HSE06 ΔSCF on r2SCAN+rVV10 geometries run on β-Si3N4 (0001) with surface densities of 6.0 nm⁻² for NH2 and 6.0 nm⁻² for NH, C atom (in C4H13N2Si; bonded to 3 H and C; one of 2 alike) of the adsorbed product of the step N-SiH2(NEt2)* + NH2 → N-SiH(NH2)(NEt2)* + H (earlier: SiH2(NEt2)2 binds at N-H and loses NEt2 as HNEt2), coverage 0.67 per nm² (remark: its lab check passed, but had no case like this; the product may have lower forms) finished: C 1s BE (vs. E_vac of the adsorbate-free surface, one-point calibration to experiment) = 289.25 eV
r²SCAN run on ruthenium monoaluminide (space group Pm-3m, cubic), Be_Ru finished: Bader charge on Be = 0.52 e, μ(Be) = 0 μ_B, trace of the relaxation volume tensor = -1.5 Å3, minimum Be-Al distance = 2.64 Å, minimum Be-Ru distance = 2.90 Å